Computed values

| Compound | Space group | Theory | Remark | m$_e$* [m0] |
|---|---|---|---|---|
| CaGaAlS4 | Cmcm | r2SCAN+rVV10 | - | 0.49 |
| rhombohedral AlO$_3$Sc | #161 | MVS | doubtful | 2.81 |
| cubic AlIrMgZr | #216 | DFT-PBEsol | - | 1.21 |
| tetragonal KNa$_3$S$_2$ | #115 | r2SCAN+D4 | - | 0.33 |
| tetragonal Hf$_2$Lu$_2$O$_5$Se$_2$ | #139 | DFT-PBEsol | - | 0.60 |
| trigonal Cl$_6$K$_2$Sn | #164 | SOGGA | - | 0.57 |
| tetragonal AtCd$_2$P | #122 | DFT-r2SCAN | - | 0.10 |
| Al2Ga2GeO8 | C2/m | DFT-r2SCAN | - | 0.34 |